Simulation summary

formula & case & functional & remark & ¹⁷O NMR quadrupolar coupling parameter C_Q [MHz] \\
\hline
InGaZnO$_{4}$ (amorphous) & O atom (bonded to 2 In and 1 Ga; 3.06 Å from the defect) at an O vacancy (charge 0; the missing O was bonded to 1 In and 2 Ga; nearest metals Ga at 1.6 Å, Ga at 1.8 Å, In at 2.3 Å, Zn at 2.9 Å and Zn at 3.0 Å) & LAK on r2SCAN geometries & such values missed their lab check; a learned potential made the glass & 3.99 \\